Computed values

compound, symmetry, functional, result
C₂Na₂O₆Zn, #166, r2SCAN meta-GGA, formation energy -1.71 eV per atom
LaSe₂Tl, #166, r2SCAN+rVV10, volume 31.8 Å³ per atom